DFT results

Formula  Space group  Case  Theory  Formation energy [eV/atom]  observed
orthorhombic BaAg intermetallic  #62  -  r2SCAN  -0.27  -
NaHf4PtPb2  I4/mcm  -  r2SCAN  -0.35  -
tetragonal zirconium copper antimonide Zr2CuSb3  #115  -  r2SCAN  -0.53  -
orthorhombic yttrium indium oxide Y3InO6  #54  NM calculation  r2SCAN  -3.33  -
orthorhombic silver chromium oxide Ag2CrO4  #70  -  r2SCAN+rVV10  -1.18  Ag2CrO4 (Pnma): formation enthalpy = -731.74 kJ/mol (298 K)
hexagonal calcium ruthenium rhodium phosphide CaRu3Rh3P4  #187  -  r2SCAN  -0.87  -
orthorhombic K7LiSc8Cl16F16  #42  -  HSE06  -3.08  -
Ruddlesden–Popper Cs3Cd2Cl7  -  -  r2SCAN  -1.88  -
cubic radium barium oxide RaBa3O4  #221  -  r2SCAN  -2.69  -
rhombohedral IrGaSn intermetallic  #166  -  r2SCAN  -0.31  -
trigonal potassium thorium nitride KTh2N3  #164  -  r2SCAN+rVV10  -1.50  -
orthorhombic indium gallium sulfide InGaS3  #36  -  HSE06+D3  -0.78  -
tetragonal CsBrF  #139  -  r2SCAN  -1.96  -
Pt2Pb3  P63/mmc  -  r2SCAN  -0.27  -
YbCuBi  P63mc  -  r2SCAN+rVV10  -0.57  -
tetragonal Ag2BrCl  #123  -  r2SCAN+rVV10  -0.55  -